MnZnSnO4 (#62)
functional: PBE+U
magnetic moment per atom: 0.0 μ_B/atom